r2SCAN+D3(BJ)-ATM predicts that BaCdPt2Ga in I-4m2 has a formation energy of -0.7 eV per atom.
r2SCAN gives Al2PAs in P3m1 (-1.2% biaxial strain in the (0001) plane) an energy relative to the unstrained cell of 3.809 meV/atom and a mean in-plane stress, positive in tension of -2.385 GPa.
r2SCAN gives GaTa3B3 in Imm2 a volume of 12 Å³ per atom.
PBEsol predicts that In4TlI4Br in Immm (remark: doubtful) has a mean electronic relative permittivity of 8.245 and a long-wavelength refractive index (mean over directions) of 2.871.
HSE06 gives SnCoBa2 in R3m a density of states within about 0.2 eV of the Fermi level of 0.342 states/eV per atom, a spin polarisation near the Fermi level of -14.47 % and a largest spin moment on one atom of 2.026 μB.
HSE06 gives eta-Sn4Au in Ccce a density of states within about 0.2 eV of the Fermi level of 0.385 states/eV per atom.
vdW-DF3-opt2 predicts that InAlGa2N2As2 in Pm has a formation energy of -0.4 eV per atom.
PBEsol gives PtIrW2 in P4/mmm (remark: without LO-TO splitting) a highest zone-center phonon frequency of 194 cm⁻¹.